At the r²SCAN+rVV10 level, the reaction C4H9S* + H2 → BuSH + H* at a full inhibitor layer of butanethiol (bound by BuSH → C4H9S* + ½ H2; 5.9 per nm²) on clean (110) surface of molybdenum (lateral cell area: 1.54 nm²) (remark: this method missed its lab check on layers' densities and losses; a higher saddle may lie on the way) shows a transition-state energy (relative to the separated reactants) of 0.62 eV.

According to HSE06-D3(BJ)//r²SCAN+rVV10, the reaction [C2H6N]* + Ru(EtCp)2 → EtCp* + [C2H6N]Ru(EtCp) (Ru(EtCp)2 = bis(ethylcyclopentadienyl)ruthenium) at a full inhibitor layer of (dimethylamino)trimethylsilane (bound by SiMe3(NMe2) → SiC3H9* + C2H6N*; 0.8 per nm²) on bare noncrystalline HfO₂ (lateral cell area: 1.19 nm²) (remark: not checked against measurements; an unconfirmed saddle; one patch of a glass that a learned potential made) has a transition-state energy (relative to the separated reactants) of 2.63 eV and an activation barrier (from the adsorbed state) of 3.97 eV.

At the r²SCAN+rVV10 level, the reaction [C2H5S]* + Ru(EtCp)2 → EtCp* + [C2H5S]Ru(EtCp) (Ru(EtCp)2 = bis(ethylcyclopentadienyl)ruthenium) at a full inhibitor layer of ethanethiol (bound by EtSH → C2H5S* + ½ H2; 5.0 per nm²), less one molecule per cell, on pristine TiN(100) (lateral cell area: 1.78 nm²) (remark: not checked against measurements; from a constrained structure, not a true saddle) shows a transition-state energy (relative to the separated reactants) of 1.44 eV and an activation barrier (from the adsorbed state) of 2.41 eV.

At the optB88-vdW//r²SCAN+rVV10 level, the reaction [C12H28NSi]* + Ru(EtCp)2 → EtCp* + [C12H28NSi]Ru(EtCp)* (Ru(EtCp)2 = bis(ethylcyclopentadienyl)ruthenium) at a full inhibitor layer of (dimethylamino)dimethyl(octyl)silane (bound by SiMe2(nOct)(NMe2) → SiC12H28N* + ½ H2; 1.9 per nm²) on clean (0001) surface of ruthenium (lateral cell area: 1.57 nm²) (remark: not checked against measurements; from a constrained structure, not a true saddle) shows a transition-state energy (relative to the separated reactants) of 3.24 eV and an activation barrier (from the adsorbed state) of 4.60 eV.

According to rev-vdW-DF2//r²SCAN+rVV10, the reaction Hf(NMe2)4 → C8H23HfN4* + H* (by C-H scission; Hf(NMe2)4 = tetrakis(dimethylamido)hafnium) at a full inhibitor layer of pinacolborane (bound by HBpin → BC6H12O2* + ½ H2; 2.7 per nm²), less one molecule per cell, on clean (110) surface of tungsten (lateral cell area: 1.48 nm²) (remark: not checked against measurements) has a transition-state energy (relative to the separated reactants) of -0.27 eV, an activation barrier (from the adsorbed state) of 0.73 eV and a shift of the transition-state energy by the inhibitor (inhibited less uninhibited surface, each at its best site) of 2.77 eV.

At the optB88-vdW//r²SCAN+rVV10 level, the reaction [C6H6N]* + SiH(NMe2)3 → NMe2* + [C6H6N]SiH(NMe2)2 (SiH(NMe2)3 = tris(dimethylamino)silane) at a full inhibitor layer of aniline (bound by aniline → C6H6N* + ½ H2; 5.4 per nm²) on clean (111) surface of copper (lateral cell area: 1.48 nm²) (remark: not checked against measurements; a higher saddle may lie on the way; a surface atom is drawn up, over an unknown barrier; an inhibitor lifts off the surface, over an unknown barrier; from a constrained structure, not a true saddle) shows a transition-state energy (relative to the separated reactants) of 1.19 eV and an activation barrier (from the adsorbed state) of 1.81 eV.

According to r²SCAN+rVV10, the reaction CCTBA → Co2(CO)5(C6H10)* + CO (CCTBA = dicobalt hexacarbonyl tert-butylacetylene) at a full inhibitor layer of (dimethylamino)trimethylsilane (bound by SiMe3(NMe2) + H* → SiC3H9* + C2H7N; 2.8 per nm²), less one molecule per cell, on amorphous SiO₂ with 4.1 OH/nm² (lateral cell area: 1.45 nm²) (remark: not checked against measurements; from a constrained structure, not a true saddle; one patch of a glass that a learned potential made; the slab has a lower form) has a transition-state energy (relative to the separated reactants) of 0.78 eV, an activation barrier (from the adsorbed state) of 1.63 eV and a shift of the transition-state energy by the inhibitor (inhibited less uninhibited surface, each at its best site) of 0.09 eV.

According to r²SCAN+rVV10, the reaction O-H* + MoCl5 → O-MoCl4* + HCl at a full inhibitor layer of benzoic acid (bound by PhCOOH + OH* → C7H5O2* + H2O; 4.5 per nm²), less one molecule per cell, on amorphous Al2O3 with 7.2 OH per nm² (1.11 nm² cell) (remark: not checked against measurements; an unconfirmed saddle; one patch of a glass that a learned potential made; other bonds change too; the slab has a lower form) has a transition-state energy (relative to the separated reactants) of 0.00 eV, an activation barrier (from the adsorbed state) of 0.77 eV and a shift of the transition-state energy by the inhibitor (inhibited less uninhibited surface, each at its best site) of 1.32 eV.

At the optB88-vdW//r²SCAN+rVV10 level, the reaction Ru(EtCp)2 → C14H17Ru* + H* (by C-H scission, and then H2O leaves to the gas; Ru(EtCp)2 = bis(ethylcyclopentadienyl)ruthenium) at a full inhibitor layer of 3-hexyne (bound by hexyne + H* → C6H11*; 2.8 per nm²), less one molecule per cell, on Cu₂O(100) surface bearing 5.6 bridging OH groups per nm², representing the native oxide of copper (lateral cell area: 1.43 nm²) (remark: not checked against measurements) shows a transition-state energy (relative to the separated reactants) of 0.28 eV, an activation barrier (from the adsorbed state) of 1.60 eV, a shift of the transition-state energy by the inhibitor (inhibited less uninhibited surface, each at its best site) of -0.21 eV, a reaction energy (from the separated reactants to the adsorbed products) of 0.13 eV and a reaction energy (from the separated reactants to the separated products) of 0.16 eV.

At the ωB97M-V//r²SCAN+rVV10 level, the reaction [C6H6N]* + HfCl4 → Cl* + [C6H6N]HfCl3 at a full inhibitor layer of aniline (bound by aniline + OH* → C6H6N* + H2O; 3.3 per nm²) on hydroxylated hexagonal La₂O₃(0001) (10.0 OH/nm²) (lateral cell area: 1.20 nm²) (remark: not checked against measurements; from a constrained structure, not a true saddle; the constraint may raise the top; the products lie above the transition state; the slab has a lower form; the surface has many forms, and lower ones may exist) shows a transition-state energy (relative to the separated reactants) of -0.72 eV.